| Formula | Case | Functional | Remark | Phonon thermal conductivity at 300 K and a defect density of 1 × 10²¹ cm⁻³ [W m⁻¹ K⁻¹] |
|---|---|---|---|---|
| beta-silicon carbide | gallium incorporated on the carbon sublattice, defect charge +1, spin moment 2 μB, phonon-electron scattering not included | PBEsol (partly with r²SCAN force constants) + T-matrix and Boltzmann transport | the same calculation in r2SCAN missed its lab check on dopants that give free carriers; the defect's scattering is probably a little low; leaves out scattering by the defect's spin or reorientation; may not be converged in the phonon mesh; rough, as it's largely extrapolated to long waves; rough, as its electronic state depends on the k-points; sensitive to a small gap between the defect's levels | 53.4 |